Calculated properties

According to optPBE-vdW, a scandium-for-calcium substitution in CaAgZn4 [F-43m, No. 216] (1 of 4 replaced) has a density of states within about 0.4 eV of the Fermi level of 0.431 states/eV per atom.
According to HSE06, a tungsten-for-scandium substitution (8-fold site) in Sc3CoCu2 [Cmmm, No. 65] (16.7% W doping) (remark: doubtful) has a density of states within about 0.4 eV of the Fermi level of 0.427 states/eV per atom, a spin polarisation near the Fermi level of 7.90 %, a net spin moment of the cell of 1.761 μB and a largest spin moment on one atom of 1.753 μB.
According to HSE06, a platinum-for-germanium substitution in D019 Mn3Ge (1 of 6 replaced) has a density of states within about 0.4 eV of the Fermi level of 0.436 states/eV per atom, a spin polarisation near the Fermi level of -42.15 %, a net spin moment of the cell of 71.5 μB and a largest spin moment on one atom of 4.087 μB.
According to vdW-DF-C09, neutral antisite tellurium on the iridium sublattice in La7Ir2Te2 [Imm2, No. 44] (supercell of 33 atoms) has a density of states within about 0.4 eV of the Fermi level of 1.039 states/eV per atom.